- PtCu in C2: WC formation energy -0.10 eV/atom
- InSnSb in R3m: LAK (remark: doubtful: it includes the strain energy of another functional's geometry) formation energy 0.08 eV/atom
- Ta2Mo3C2N3 in P3m1: PBEsol formation energy -0.69 eV/atom
- Hg2CdO3 in Cmc21: PBEsol formation energy -0.50 eV/atom
- PtNiCuAl in Pmmm: HSE06 (remark: doubtful: it includes the strain energy of another functional's geometry) formation energy -0.64 eV/atom
- SrBiFeTiO6 in R3: r2SCAN (remark: not the ground state) formation energy -2.44 eV/atom
- Ir3P2 in P-4m2: vdW-DF-cx (remark: doubtful: it includes the strain energy of another functional's geometry) formation energy -0.27 eV/atom
- WTa2Mo2C5 in R3m: PET-OMAD-S (machine-learned potential) formation energy -0.20 eV/atom
- ScHf2N3 in P-3m1: HSE06 formation energy -1.92 eV/atom
- PtTe in P42/m: r2SCAN formation energy -0.34 eV/atom
- WTa2 in P-1: PET-MAD-S 1.6 (machine-learned potential) formation energy -0.05 eV/atom
- LaAlSiO5 in C2/c: MACE-MPA-0 (machine-learned potential) formation energy -3.30 eV/atom